compound	case	method	remark	IR intensity per cell with the field normal to the surface [km/mol]
α-cristobalite SiO2(101) with 4.9 single silanols per nm²	band of the bend of CH bonded to two C and Hf (mixed with the C-C stretch of CH bonded to two C and Hf; the 4th highest in wavenumber of 6 such; 2 modes per cell) at the reacting site after the step O-H* + HfCp(NMe2)3 → O-Hf(C5H5)(NMe2)2* + HNMe2, 1.6 nm² cell	rev-vdW-DF2	not checked against measurements; the product may have lower forms	0.3
clean Si(111)-2×2 with adatoms	band of the symmetric Si-H stretch of SiH3 bonded to Si (one mode per cell) at the reacting site after the step Si2H6(g) → Si2H5* + H* (at an adatom and the nearest rest atom (bare Si and bare Si)), 1.5 nm² cell	rev-vdW-DF2	not checked against measurements; the product may have lower forms	0.5